CH2CC* dissociation into CH2* + C2* on the nitrogen-terminated (10-11) surface of ε-TaN by rev-vdW-DF2 (remark: this method missed its lab check) → intrinsic activation energy of the surface step, from the adsorbed reactant 1.44 eV
the reaction CH3CHO* → CH3CO* + H* on Rh(111) by optB88-vdW//rev-vdW-DF2 (remark: the same calculation in rev-vdW-DF2 missed its lab check; the saddle is mainly another motion than the bond's breaking) → intrinsic activation energy of the surface step, from the adsorbed reactant 0.25 eV, E_TS relative to the gas-phase reactant -0.75 eV
the reaction CH3CHCHC* → CH2CHCHC* + H* on Ru(10-11) by rev-vdW-DF2 (remark: this method missed its lab check) → intrinsic activation energy of the surface step, from the adsorbed reactant 0.29 eV
*SiH2Cl → *SiHCl + *H on Mo5Si3(110) (Si-terminated) by rev-vdW-DF2 (remark: this method missed its lab check) → intrinsic activation energy of the surface step, from the adsorbed reactant 0.76 eV
elementary step cyclo[C(CH3)(SiI2)CHCHCHCH]* → cyclo[C(CH3)(SiI)CHCHCHCH]* + I* over Si-terminated PtSi(011) (lattice parameters b < a < c) by RPBE//rev-vdW-DF2 (remark: the saddle has no imaginary mode on a rigid slab) → intrinsic activation energy of the surface step, from the adsorbed reactant 0.37 eV
reaction CCCC* → 2 C2* on Si-terminated MnP-type RhSi(011) (axes b < a < c) by rev-vdW-DF2 (remark: this method missed its lab check) → intrinsic activation energy of the surface step, from the adsorbed reactant 2.12 eV
*CH3CH2CH2 → *CH3CHCH2 + *H on C54-TiSi2(111) (Si-terminated) by optB88-vdW//rev-vdW-DF2 (remark: the same calculation in rev-vdW-DF2 missed its lab check) → intrinsic activation energy of the surface step, from the adsorbed reactant 1.32 eV
surface reaction CH3N(CH3)CH2CHN(CH)CH3_ads → CH3N(CH3)CH2CHN(C)CH3_ads + H_ads on CoAl(110), Al/Co termination by RPBE//rev-vdW-DF2 → intrinsic activation energy of the surface step, from the adsorbed reactant 0.48 eV
the reaction cyclo[CH(SiI2)CHCHCHCH]* → (Cp)* + SiI2* on Si-terminated hexagonal MoSi2(10-11) by r2SCAN+rVV10//rev-vdW-DF2 (remark: the same calculation in rev-vdW-DF2 missed its lab check; the surface itself rearranges) → intrinsic activation energy of the surface step, from the adsorbed reactant 1.00 eV
the reaction CH3NH* → CH3* + NH* on Ni/Si-terminated NiSi(010) (axes b < a < c) by rev-vdW-DF2 (remark: this method missed its lab check) → intrinsic activation energy of the surface step, from the adsorbed reactant 1.85 eV
the reaction Al(N(CH3)2)(CH3)2* → Al(CH3)2* + N(CH3)2* on Mo(111) by rev-vdW-DF2 (remark: this method missed its lab check; only an estimate, as no saddle converged) → intrinsic activation energy of the surface step, from the adsorbed reactant 0.53 eV, E_TS relative to the gas-phase reactant -3.03 eV
CHCHC* → CHC* + CH* on Ni-terminated δ-Ni2Si(100) (lattice parameters b < a < c) by r2SCAN+rVV10//rev-vdW-DF2 (remark: the same calculation in rev-vdW-DF2 missed its lab check) → intrinsic activation energy of the surface step, from the adsorbed reactant 1.99 eV
reaction Ni(tmeda)Cl2* → Ni(CH3N(CH3)CH2CHN(CH3)CH3)Cl2* + H* on Al/Ni-terminated NiAl(110) precovered with 12.2 Al per nm², 1.64 nm² cell, tmeda: tetramethylethylenediamine by RPBE//rev-vdW-DF2 (remark: an adsorbed state may be short-lived; it may split as it lands; the surface itself rearranges; only an estimate, as no saddle converged; may be bound too weakly, as this method favours another spin) → intrinsic activation energy of the surface step, from the adsorbed reactant 1.16 eV
CHOH* → CH* + OH* on the Mo/N-terminated β-Mo2N(001) surface by optB88-vdW//rev-vdW-DF2 (remark: the same calculation in rev-vdW-DF2 missed its lab check; the program warned about an electronic state; the saddle has no imaginary mode on a rigid slab) → intrinsic activation energy of the surface step, from the adsorbed reactant 0.23 eV
Cl-loss step CH3Cl* → CH3* + Cl* on the ScSi(010) slab (Sc/Si-terminated, bulk cell edges c < a < b) by rev-vdW-DF2 (remark: this method missed its lab check; the program warned about an electronic state) → intrinsic activation energy of the surface step, from the adsorbed reactant 0.10 eV
dissociation step *CH3C(CH2)O → *CH3CO + *CH2 on the (111) facet of Cu by r2SCAN+rVV10//rev-vdW-DF2 (remark: the same calculation in rev-vdW-DF2 missed its lab check) → intrinsic activation energy of the surface step, from the adsorbed reactant 1.61 eV
dissociation step *SiCl2CH3 → *CH3 + *SiCl2 on the (0001) facet of Co by r2SCAN+rVV10//rev-vdW-DF2 (remark: the same calculation in rev-vdW-DF2 missed its lab check) → intrinsic activation energy of the surface step, from the adsorbed reactant 0.88 eV
PH3* dissociation to PH2* + H* at the (111) surface of iridium by optB88-vdW//rev-vdW-DF2 (remark: the same calculation in rev-vdW-DF2 missed its lab check; the saddle is mainly another motion than the bond's breaking) → intrinsic activation energy of the surface step, from the adsorbed reactant 0.35 eV, E_TS relative to the gas-phase reactant -1.53 eV
the reaction SiI2N(C(CH3)(NCH3))(CH3)* → Me-amd* + SiI2* on Si-terminated CoSi2(111), Me-amd: N,N'-dimethylacetamidinate by rev-vdW-DF2 (remark: this method missed its lab check) → intrinsic activation energy of the surface step, from the adsorbed reactant 0.66 eV
reaction TiCpCl3* → Ti(cyclo[CCHCHCHCH])Cl3* + H* on Si-terminated TiSi(210) (axes b < c < a) by r2SCAN+rVV10//rev-vdW-DF2 (remark: the same calculation in rev-vdW-DF2 missed its lab check; the barrier may be too low, as DFT didn't follow the whole path) → intrinsic activation energy of the surface step, from the adsorbed reactant 1.12 eV, E_TS relative to the gas-phase reactant -0.96 eV
the reaction Ti(NH2)CpCl* → TiCp(NH)Cl* + H* on N/Ti-terminated TiN(100) by RPBE//rev-vdW-DF2 → intrinsic activation energy of the surface step, from the adsorbed reactant 1.09 eV
CH3C(CH)(CH3)NH2* dissociation to CH3C(C)(CH3)NH2* + H* at the (111) surface of nickel by optB88-vdW//rev-vdW-DF2 (remark: the same calculation in rev-vdW-DF2 missed its lab check) → intrinsic activation energy of the surface step, from the adsorbed reactant 0.40 eV
surface reaction CH3N(CH)CH2_ads → CH3N(CH)CH_ads + H_ads on RhAl(110), Al/Rh termination by RPBE//rev-vdW-DF2 → intrinsic activation energy of the surface step, from the adsorbed reactant 0.90 eV
the reaction CH2C(O)O* → CH2CO* + O* on Pt(111) by r2SCAN+rVV10//rev-vdW-DF2 (remark: the same calculation in rev-vdW-DF2 missed its lab check) → intrinsic activation energy of the surface step, from the adsorbed reactant 1.07 eV